Computed values

LC-ωPBE-D3(BJ)/SMD//B3LYP-D4 with no outer waters gives the aqueous conversion of [Sn(C2H8N2)(H2O)2]²⁺ (distorted seesaw, singlet, ligand bound by 2 amine N) to [Sn(C2H9N2)(OH)(H2O)2]²⁺ (seesaw, singlet, ligand bound by 1 amine N, protonated at amine N) (balanced by liquid water; ligand, in any protonation state: ethylenediamine) (remark: not checked against measurements) a standard Gibbs energy change at 25 °C of 15.2 kJ/mol.

r2SCAN-D4/SMD//B3LYP-D4 with no outer waters gives the aqueous conversion of [Ru(HO2)(H2O)5]³⁺ (octahedral, triplet, ligand bound by 1 O, protonated at O) to [Ru(HO2)(H2O)5]³⁺ (octahedral, singlet, ligand bound by 1 O, protonated at O) (ligand, in any protonation state: peroxide) (remark: not checked against measurements; a structure keeps a stray imaginary mode; a ligand is largely a radical, so the oxidation state is only formal) a standard Gibbs energy change at 25 °C of 8.1 kJ/mol.

PBE0-D3(BJ)/SMD//B3LYP-D4 with no outer waters gives the aqueous conversion of [AlCl2(OH)(H2O)3] (octahedral, singlet) to [AlCl2(OH)(H2O)] (tetrahedral, singlet) (H₂O(l) used to balance the equation) (remark: not checked against measurements) a standard Gibbs energy change at 25 °C of -10.9 kJ/mol.

ωB97M-V/SMD//B3LYP-D4 with no outer waters gives the aqueous conversion of [Co(C5H7O2)(H2O)4]⁺ (octahedral, quartet, ligand bound by 2 carbonyl O) to [Co(C5H7O2)(H2O)3]⁺ (trigonal bipyramidal, quartet, ligand bound by 2 carbonyl O) (balanced by liquid water; ligand, in any protonation state: acetylacetonate) (remark: not checked against measurements) a standard Gibbs energy change at 25 °C of 12.4 kJ/mol.

ωB97M-V/SMD//B3LYP-D4 with no outer waters gives the aqueous conversion of [SiF(OH)4]⁻ (trigonal bipyramidal, singlet) to [SiOF(OH)2]⁻ (tetrahedral, singlet) (H₂O(l) used to balance the equation) (remark: not checked against measurements) a standard Gibbs energy change at 25 °C of 5.1 kJ/mol.

r2SCAN-D4/SMD//B3LYP-D4 with no outer waters gives the aqueous conversion of [RuO2F2(H2O)] (trigonal bipyramidal, triplet) to [RuOF2(OH)2] (trigonal bipyramidal, singlet) (balanced by liquid water) (remark: not checked against measurements) a standard Gibbs energy change at 25 °C of 12.5 kJ/mol.

PBE0-D3(BJ)/SMD//B3LYP-D4 with no outer waters gives the aqueous conversion of [Sc(HO2)3(H2O)3] (distorted dodecahedral, singlet, ligand bound by 3 O and 2 OH, protonated at O and coordinated O ×2) to [Sc(HO2)3(H2O)2] (pentagonal bipyramidal, singlet, ligand bound by 3 O and 2 OH, protonated at O and coordinated O ×2) (balanced by liquid water; ligand, in any protonation state: peroxide) (remark: not checked against measurements) a standard Gibbs energy change at 25 °C of -8.0 kJ/mol.

r2SCAN-D4/SMD//B3LYP-D4 with no outer waters gives the aqueous conversion of [In(HO2)(OH)(H2O)4]⁺ (octahedral, singlet, ligand bound by 1 O, protonated at O) to [In(H2O2)(OH)2(H2O)3]⁺ (octahedral, singlet, ligand bound by 1 OH, protonated at O and coordinated O) (balanced by liquid water; ligand, in any protonation state: peroxide) (remark: not checked against measurements) a standard Gibbs energy change at 25 °C of 9.7 kJ/mol.

ωB97M-V/SMD//B3LYP-D4 with no outer waters predicts that the aqueous conversion of [Al(C2H5NO2)(OH)(H2O)4]²⁺ (octahedral, singlet, ligand bound by 1 carboxyl O, protonated at amine N) to [Al(C2H5NO2)(OH)(H2O)3]²⁺ (trigonal bipyramidal, singlet, ligand bound by 1 carboxyl O, protonated at amine N) (balanced by liquid water; ligand, in any protonation state: glycinate) (remark: not checked against measurements) has a standard Gibbs energy change at 25 °C of 19.9 kJ/mol.

r2SCAN-D4/SMD//B3LYP-D4 with no outer waters gives the aqueous conversion of [Ni(C2H6NO)(H2O)4]⁺ (octahedral, triplet, ligand bound by 1 alcohol O and 1 amine N) to [Ni(C2H7NO)(OH)(H2O)3]⁺ (octahedral, triplet, ligand bound by 1 alcohol OH and 1 amine N, protonated at coordinated alcohol O) (balanced by liquid water; ligand, in any protonation state: ethanolamine) (remark: not checked against measurements) a standard Gibbs energy change at 25 °C of 8.7 kJ/mol.

ωB97M-V/SMD//B3LYP-D4 with no outer waters gives the aqueous conversion of [Hf(C3H2O4)(H2O)6]²⁺ (square antiprismatic, singlet, ligand bound by 2 carboxyl O) to [Hf(C3H3O4)(OH)(H2O)4]²⁺ (pentagonal bipyramidal, singlet, ligand bound by 2 carboxyl O, protonated at carboxyl O) (balanced by liquid water; ligand, in any protonation state: malonate) (remark: not checked against measurements) a standard Gibbs energy change at 25 °C of 8.5 kJ/mol.

LC-ωPBE-D3(BJ)/SMD//B3LYP-D4 with no outer waters predicts that the aqueous conversion of [Zn(C5H7O2)(OH)(H2O)3] (octahedral, singlet, ligand bound by 2 carbonyl O) to [Zn(C5H7O2)(OH)(H2O)] (tetrahedral, singlet, ligand bound by 2 carbonyl O) (balanced by liquid water; ligand, in any protonation state: acetylacetonate) (remark: not checked against measurements) has a standard Gibbs energy change at 25 °C of -27.1 kJ/mol.

PBE0-D3(BJ)/SMD//B3LYP-D4 with no outer waters gives the change from octahedral [InCl2(OH)(H2O)3] (S = 0) to trigonal bipyramidal [InCl2(OH)(H2O)2] (S = 0) in aqueous medium (H₂O(l) used to balance the equation) (remark: not checked against measurements) a standard Gibbs energy change at 25 °C of -5.8 kJ/mol.

PBE0-D3(BJ)/SMD//B3LYP-D4 with no outer waters predicts that the aqueous conversion of [Bi(NH3)(OH)(H2O)5]²⁺ (distorted pentagonal bipyramidal, singlet) to [Bi(NH3)(OH)(H2O)3]²⁺ (square pyramidal, singlet) (H₂O(l) used to balance the equation) (remark: not checked against measurements) has a standard Gibbs energy change at 25 °C of -11.7 kJ/mol.

PBE0-D3(BJ)/SMD//B3LYP-D4 with no outer waters predicts that the aqueous conversion of [Sn(SO4)(OH)2(H2O)3] (octahedral, singlet, ligand bound by 1 sulfuryl O) to [Sn(SO4)(OH)2(H2O)2] (octahedral, singlet, ligand bound by 2 sulfuryl O) (balanced by liquid water; ligand, in any protonation state: sulfate) (remark: not checked against measurements) has a standard Gibbs energy change at 25 °C of 15.9 kJ/mol.

ωB97M-V/SMD//B3LYP-D4 with no outer waters predicts that the aqueous conversion of [Co(HO2)(H2O)5]²⁺ (octahedral, quintet, ligand bound by 1 O, protonated at O) to [Co(HO2)(H2O)5]²⁺ (octahedral, singlet, ligand bound by 1 O, protonated at O) (ligand, in any protonation state: peroxide) (remark: not checked against measurements; a ligand is largely a radical, so the oxidation state is only formal) has a standard Gibbs energy change at 25 °C of 76.1 kJ/mol.